| Crystal | Functional | Remark | Thermochemical threshold energy at 0 K [eV] |
|---|---|---|---|
| gas-phase EI fragmentation pathway WH4 + e⁻ → WH3 + H⁺ + 2e⁻ | ωB97M-V//ωB97X-D3(BJ) | not checked against measurements | 16.40 |
| dissociation of an isolated TaOCl molecule into TaO and Cl⁻ upon capture of a free electron | B2GP-PLYP-D3(BJ)//ωB97X-D3(BJ) | not checked against measurements; a ground state's spin is unsure; lacks the spin-orbit correction | 0.94 |